DFT-PBEsol gives the Ti-Cu-In compound TiCu2In in Fm-3m, no. 225 (lattice parameters set to ScCu2In values) a DOS near EF (about ±0.2 eV) of 0.522 states/eV per atom and an average vF of 4.173 10⁵ m/s.

MN15 predicts that MgPt3O6 in Cmmm has a computed Eg of 3.32 eV.

hybrid DFT (HSE06) predicts that V2WSi6 (vanadium tungsten silicide) in C222, no. 21 has an E_f of -0.47 eV atom⁻¹.

hybrid DFT (HSE06) gives LaTi2Si4 (lanthanum titanium silicide) in I4/mmm, no. 139 (remark: doubtful: it includes the strain energy of another functional's geometry) an E_f of -0.54 eV atom⁻¹.

WC predicts that MgCd2SeSTe in Cm, no. 8 ((001) in-plane biaxial strain of +2%) has a computed smallest valence-to-conduction band gap at the same k-point of 0.916 eV.

DFT (r2SCAN) predicts that the Nb-V-Ru compound NbVRu2 in P4/mmm, no. 123 has a DOS near EF (about ±0.2 eV) of 1.488 states/eV per atom and an average vF of 3.359 10⁵ m/s.

SOGGA predicts that CuCoP in P4/nmm has an E_f of -0.41 eV atom⁻¹.

hybrid DFT (HSE06) gives Sr2CrNbO6 in C2/m (remark: not the ground state; without LO-TO splitting) a highest optical phonon frequency at Γ of 857 cm^-1.

DFT-PBEsol gives the Ba-Mg-Ag compound BaMgAg in P4/nmm, no. 129 a V/N of 30.2 Å^3/atom.

DFT (r2SCAN) predicts that La2GaSi2 in P4/mbm has a V/N of 24.5 Å^3/atom.

hybrid DFT (HSE06) predicts that Sn5SiC6 in Cm, no. 8 has a V/N of 15.1 Å^3/atom.

SCAN gives the Y-Pd-Li-Ag compound Y3PdLiAg in I4/mmm, no. 139 (remark: doubtful: it includes the strain energy of another functional's geometry) an E_mix (ref. Y3PdAg2 and Y3PdLi2, both P4/mmm) of -30.64 meV/atom.

DFT-PBEsol predicts that Sr2TiAlO6 (strontium titanium aluminum oxide) in Fm-3m, no. 225 has a bulk resistivity at room temperature of 29.6 micro-ohm cm.

revTPSS gives alpha-VIr in Cmmm, no. 65 (uniaxially strained by -0.5% along [100]) an average vF of 2.860 10⁵ m/s.

HISS predicts that V2CPb in P63/mmc, no. 194 has a lowest zone-centre optic mode frequency (negative when imaginary) of 46.89 cm^-1.

DFT (r2SCAN) predicts that the Y-Pd-Ag compound YPd4Ag in F-43m, no. 216 has a V/N of 17.5 Å^3/atom.